Formula & Symmetry & System & Theory & Bond length C-Ti (at the defect) [Å] \\
\hline
ordered Hf0.5Zr0.5O2 & No. 7 & complex formed by Ti incorporated on the Hf sublattice and C incorporated on the O sublattice, C1-symmetry defect of charge -2 at a 4-fold coordinated oxygen site, polar orthorhombic structure with alternating (001) layers of hafnium and zirconium & HSE06 at r2SCAN's lattice & 1.855 \\